Q: What does r2SCAN+rVV10 with HSE06 band edges give for InGaO₃(101̄0) [P6₃/mmc]/YSF(0001) [P6₃/mmc]?
A: The valence offset (film less substrate) is -1.26 eV and the conduction offset (film less substrate) is -1.49 eV.

Q: What does r2SCAN+rVV10 with HSE06 band edges give for F-43m SiC(110) on Pnma BaCu2Se2(001)?
A: The valence offset (film less substrate) is -0.77 eV and the conduction offset (film less substrate) is -0.24 eV.